Computed values

hydroxylated monoclinic HfO2(001) surface (7.6 bridging OH/nm²), Zr atom (in C8H26N4Zr; bonded to 4 N, and to 2 O of the surface) of reacted Zr(NMe2)4 (turned into C8H26N4Zr (with H2 from the slab, on O)), surface coverage 0.95 nm⁻² | r²SCAN on r²SCAN+rVV10 geometries (remark: other products may be lower) | net Bader charge of the zirconium atom in the ground state: 2.48 e | final-state partial charge on Zr from Bader analysis, including the charge of the core hole: 2.42 e | extra electrons in the adsorbate's Bader volumes with the core hole relative to the ground state (overestimate of charge transfer): 0.29
amorphous indium gallium zinc oxide with an atomic ratio of In:Ga:Zn = 2:1:1, metal atom (of those within 4 Å) whose 1s level changes most at an O vacancy (charge +2) | HSE06 ΔSCF on r²SCAN geometries (remark: not checked against measurements; a learned potential made the glass; some sites include a lasting rearrangement of the glass) | dispersion (1 s.d.) of indium 3d core-level shifts among the 17 such sites occupied by indium: 0.40 eV
the gas-phase ligand exchange Zr(N(CH3)2)4 + SiH2Cl2 → Zr(N(CH3)2)3Cl + SiH2ClN(CH3)2 | ωB97M-V//ωB97X-D3(BJ) (remark: not checked against measurements) | relative enthalpy ΔH of the singlet TS in step 2 of 2 at 298 K (separated reactants as zero): -45.4 kJ/mol
reaction SiH3Cl* → SiH2Cl* + H* on Si-terminated IrSi(011) (axes b < a < c) precovered with 4.4 PF3 per nm², 1.57 nm² of surface per periodic cell | rev-vdW-DF2 (remark: this method missed its lab check on clean surfaces' barriers) | activation energy (E_a) relative to the adsorbed reactant state: 0.19 eV | reverse barrier referenced to the products adsorbed separately: 0.91 eV | transition-state energy relative to that on the clean surface, both referenced to the gas phase: 0.32 eV